Calculated properties

Compound  Space group  System  Theory  Result
ScInGa2O6  R3  +1.5% biaxial strain in the (0001) plane  GGA-PBEsol  mean electron effective mass 0.28 m_e
In2GaAlS6  R3  -  GGA-PBEsol  calculated smallest direct gap 1.141 eV